Simulation summary

hybrid DFT (HSE06) run on Si, complex formed by a substitutional Te atom and a vacancy, charge +1, spin 1/2, about Cs symmetry, nucleus: Si with 4 Si at 2.36 Å, 3.81 Å from the atom with the most spin (remark: the isotropic part lacks core polarization) finished: eigenvalue of A(²⁹Si) closest to zero = -19.5 MHz, intermediate-magnitude principal value of the ²⁹Si hyperfine tensor = -20.3 MHz, silicon-29 hyperfine interaction along the principal axis of strongest coupling = -34.2 MHz
hybrid DFT (HSE06) run on 4H-SiC [P63mc], O on C's site next to a vacancy of Si, 4H polytype, charge -1, spin 1/2, on the hexagonal site of C and the quasi-cubic site of Si, about C1 symmetry, nucleus: Si with 4 C at 1.84 to 1.90 Å, 1.84 Å from the atom with the most spin (remark: the isotropic part lacks core polarization) finished: eigenvalue of A(²⁹Si) closest to zero = 27.7 MHz, intermediate-magnitude principal value of the ²⁹Si hyperfine tensor = 30.5 MHz, silicon-29 hyperfine interaction along the principal axis of strongest coupling = 32.9 MHz